PBE predicts that chromium niobate (Cmcm) (in the CrVO4 lattice) has an average nearest-neighbor distance of 1.861 Å and an average distance from the Nb site to its 4 nearest neighbors of 1.857 Å. PBEsol gives FePd2AgO4 (C2/m) (-3% (001) biaxial strain, out-of-plane dimension fixed) an average nearest-neighbor distance of 1.900 Å, a distance from iron to the closest atom in its first coordination shell of 1.853 Å and a first-shell Fe bond distance (max.) of 1.858 Å. PBEsol gives W3Ti2CN4 (P3m1) (-1.5% (0001) biaxial strain, out-of-plane dimension fixed) an average nearest-neighbor distance of 2.122 Å, a distance from titanium to the closest atom in its first coordination shell of 2.097 Å and a first-shell Ti bond distance (max.) of 2.177 Å. PBE+D3(BJ) gives CuMgPCl (R3m) (in the MgMnPCl lattice) an average nearest-neighbor distance of 2.381 Å and an average distance from the Cu site to its 3 nearest neighbors of 2.223 Å. PBEsol gives ZnHgMgS3 (P3m1) (-2.4% (0001) biaxial strain, out-of-plane dimension fixed) an average nearest-neighbor distance of 2.365 Å, a distance from magnesium to the closest atom in its first coordination shell of 2.394 Å and a first-shell Mg bond distance (max.) of 2.397 Å. PBE predicts that VHfN2 (Pmmm) (-2.25% (001) biaxial strain, out-of-plane dimension fixed) has an average nearest-neighbor distance of 2.154 Å, a distance from nitrogen to the closest atom in its first coordination shell of 2.154 Å and a first-shell N bond distance (max.) of 2.189 Å. PBEsol gives ordered Si0.5Ge0.5 (R3m) (+1% (11-20) biaxial strain, out-of-plane dimension fixed) an average nearest-neighbor distance of 2.402 Å, a distance from germanium to the closest atom in its first coordination shell of 2.411 Å and a first-shell Ge bond distance (max.) of 2.474 Å. PBE predicts that EuSnN2 (P3m1) (-3% biaxial strain in the (10-10) plane, other dimensions held) has an average nearest-neighbor distance of 2.137 Å, a distance from europium to the closest atom in its first coordination shell of 2.286 Å and a first-shell Eu bond distance (max.) of 2.446 Å. PBE predicts that AlInZn3O6 (R3m) (+2% (0001) biaxial strain, out-of-plane dimension fixed) has an average nearest-neighbor distance of 1.995 Å, a distance from oxygen to the closest atom in its first coordination shell of 1.895 Å and a first-shell O bond distance (max.) of 2.235 Å. rev-vdW-DF2 predicts that PdPtSe4 (P21/c) (uniaxial ε_[010] = +3%, ε⊥ = 0) has an average nearest-neighbor distance of 2.450 Å, a distance from selenium to the closest atom in its first coordination shell of 2.442 Å and a first-shell Se bond distance (max.) of 2.479 Å. PBEsol gives carbon dioxide (Ima2) (+2% (010) biaxial strain, out-of-plane dimension fixed) an average nearest-neighbor distance of 1.399 Å, a distance from carbon to the closest atom in its first coordination shell of 1.391 Å and a first-shell C bond distance (max.) of 1.419 Å. PBEsol gives Fe2CoNi (Pmm2) (on the lattice of Fe2PdNi) an average nearest-neighbor distance of 2.502 Å and an average distance from the Co site to its 12 nearest neighbors of 2.574 Å. PBE predicts that Ga2AlP2Sb (I-4m2) (on the lattice of Ga2AlAs2Sb) has an average nearest-neighbor distance of 2.524 Å and an average distance from the P site to its 4 nearest neighbors of 2.495 Å. PBEsol gives Ni3Pd3FeTi (P-4m2) (in the MnFePd3Ni3 lattice) an average nearest-neighbor distance of 2.556 Å and an average distance from the Ti site to its 12 nearest neighbors of 2.652 Å. PBEsol gives SnCoAg2 (P4/nmm) ([001], [110] shear strain component = +1.2%) an average nearest-neighbor distance of 2.680 Å, a distance from cobalt to the closest atom in its first coordination shell of 2.568 Å and a first-shell Co bond distance (max.) of 2.888 Å. PBE predicts that KLi2AuO2 (I4mm) (+1.5% uniaxial strain along [110], other dimensions held) has an average nearest-neighbor distance of 2.129 Å, a distance from oxygen to the closest atom in its first coordination shell of 2.021 Å and a first-shell O bond distance (max.) of 2.317 Å. PBEsol predicts that NaGaH4 (P42/nmc) (remark: doubtful) has an average nearest-neighbor distance of 1.773 Å and an average distance from the Ga site to its 4 nearest neighbors of 1.625 Å. PBEsol predicts that Li2TaNbO6 (R3) (+1.5% shear strain between [1-100] and [11-20]) has an average nearest-neighbor distance of 1.928 Å, a distance from oxygen to the closest atom in its first coordination shell of 1.892 Å and a first-shell O bond distance (max.) of 2.294 Å. PBEsol predicts that TaCrS4 (Cmmm) (in the CrTaSe4 lattice) has an average nearest-neighbor distance of 2.425 Å and an average distance from the S site to its 3 nearest neighbors of 2.487 Å. PBE predicts that a nanosheet of tungsten diselenide (in-plane strain: +1.2%, biaxial) has an average nearest-neighbor distance of 2.564 Å, a vertical distance between the top and bottom atoms of 3.756 Å, a distance from tungsten to the closest atom in its first coordination shell of 2.532 Å and a first-shell W bond distance (max.) of 2.827 Å. rev-vdW-DF2 predicts that ordered MoS0.25Te1.75 (P3m1) (+2.4% (0001) biaxial strain, out-of-plane dimension fixed) has an average nearest-neighbor distance of 2.700 Å, a distance from tellurium to the closest atom in its first coordination shell of 2.738 Å and a first-shell Te bond distance (max.) of 2.758 Å. PBE gives δ-WN (P-6m2) (on the lattice of WC) an average nearest-neighbor distance of 2.208 Å and an average distance from the N site to its 6 nearest neighbors of 2.208 Å. PBE gives a nanosheet of Y2Ge2S5 an average nearest-neighbor distance of 2.693 Å, a vertical distance between the top and bottom atoms of 12.35 Å, a unit-cell parameter a of 3.960 Å and an average distance from the Y site to its 6 nearest neighbors of 2.767 Å. PBEsol gives a nanosheet of ZrMo2Se6 (in the Hf2ZrSe6 lattice) an average nearest-neighbor distance of 2.599 Å, a vertical distance between the top and bottom atoms of 3.449 Å and an average distance from the Mo site to its 6 nearest neighbors of 2.621 Å. PBEsol gives ordered Cd0.875Zn0.125S (P3m1) (in the Cd7ZnSe8 lattice) an average nearest-neighbor distance of 2.591 Å and an average distance from the S site to its 4 nearest neighbors of 2.615 Å. PBE predicts that gallium antimonide (Pmmn) (in the InSb lattice) has an average nearest-neighbor distance of 3.067 Å and an average distance from the Ga site to its 8 nearest neighbors of 3.210 Å. PBEsol predicts that MnSnNAs (P3m1) (on the lattice of MnSnNSb) has an average nearest-neighbor distance of 2.088 Å and an average distance from the As site to its 3 nearest neighbors of 2.375 Å. LDA predicts that VNb2Ti2N5 (R3m) (+1.5% (0001) biaxial strain, out-of-plane dimension fixed) has an average nearest-neighbor distance of 2.114 Å, a distance from vanadium to the closest atom in its first coordination shell of 2.068 Å and a first-shell V bond distance (max.) of 2.100 Å. PBE predicts that a nanosheet of Al6Se5S has an average nearest-neighbor distance of 2.437 Å, a vertical distance between the top and bottom atoms of 4.976 Å, a unit-cell parameter a of 3.746 Å, a b of 19.45 Å and an average distance from the Al site to its 4 nearest neighbors of 2.485 Å. PBE gives GaC (P63/mmc) (in the NbC lattice) an average nearest-neighbor distance of 2.139 Å and an average distance from the Ga site to its 5 nearest neighbors of 2.172 Å. PBEsol gives In3P2Sb (I-4m2) (in the In3As2Sb lattice) an average nearest-neighbor distance of 2.672 Å and an average distance from the P site to its 4 nearest neighbors of 2.641 Å. PBE predicts that a nanosheet of aluminium chloride (in-plane strain: +1%, biaxial) has an average nearest-neighbor distance of 2.354 Å, a vertical distance between the top and bottom atoms of 2.671 Å, a distance from chlorine to the closest atom in its first coordination shell of 2.354 Å and a first-shell Cl bond distance (max.) of 2.354 Å.